Simulation summary

DFT (PBEsol) run on CaZrCo2 [P4/mmm] finished: E_form = -0.03 eV atom⁻¹
PET-OMat-S (machine-learned potential) run on Y2CoPdC [P4/mmm] (remark: without LO-TO splitting) finished: highest-frequency Γ mode without LO–TO splitting = 811 1/cm
HSE06 hybrid DFT run on GaAl2P2Sb [I-4m2], +3% biaxial strain in the (001) plane, other dimensions held finished: calculated band gap E_g = 1.75 eV
TM run on CsCl3 [R-3m] finished: mean atomic volume = 30.3 Å³/atom
PET-MAD-S 1.6 (machine-learned potential) run on ordered K1.5Na0.5N2F [Cm] finished: mean atomic volume = 16.7 Å³/atom
DFT-LDA run on MgY2HfO6 [R-3] finished: lowest zone-center optical phonon frequency (negative if imaginary) = 128.2 1/cm
r2SCAN meta-GGA run on ordered NaCd0.5Zn1.5Al0.5Ga0.5S4 [P1] finished: speed of sound (shear waves, polycrystal) = 2.484 km/s, Debye temperature (elastic) = 296.4 K
r2SCAN meta-GGA run on LiCd2GaO4 [I-42m] finished: lowest zone-center optical phonon frequency (negative if imaginary) = 108.2 1/cm
DFT (PBEsol) run on LaAlF6 [Fm-3m] finished: bulk modulus B_0 = 86 GPa
r2SCAN meta-GGA run on ordered Hg0.5Zn0.5S0.5Se0.5 [R3m] finished: unit-cell parameter a = 4.095 Å, c-axis length = 20.11 Å, density ρ = 6.429 g/cm3, mean nearest-neighbour distance = 2.418 Å
PET-OMat-S (machine-learned potential) run on GaAl2BAs4 [Pmm2] finished: mean atomic volume = 21.0 Å³/atom
HSE06 hybrid DFT run on MnIr7 [Fm-3m] (remark: not the ground state) finished: near-Fermi-level density of states (DOS, window half-width ≈ 0.2 eV) = 0.640 states/eV per atom, electron spin polarization in an energy window around E_F = 8.76 %, largest on-site spin moment = 4.297 Bohr magnetons
r2SCAN meta-GGA run on TaIr3Al2 [P4/mmm] finished: unit-cell parameter a = 2.914 Å, c-axis length = 10.03 Å, density ρ = 15.83 g/cm3, mean nearest-neighbour distance = 2.615 Å
HSE06 hybrid DFT run on MgBeGe2P4 [I-4], -1.2% biaxial strain in the (001) plane finished: mean atomic volume = 19.3 Å³/atom
mBEEF run on Na4PdPtH4 [Cmmm] finished: E_form = -0.35 eV atom⁻¹
Stillinger-Weber (force field) run on ordered CdS0.25Se0.75 [R3m], -2% biaxial strain in the (0001) plane (remark: without LO-TO splitting) finished: highest-frequency Γ mode without LO–TO splitting = 368 1/cm